First-principles data

compound & symmetry & method & remark & highest-frequency Γ mode without LO–TO splitting [cm^-1] \\
\hline
ordered K0.5Li0.5O & P63/mmc & PBEsol & without LO-TO splitting & 891 \\
Mg2NiZn & Fm-3m & optPBE-vdW & without LO-TO splitting & 270 \\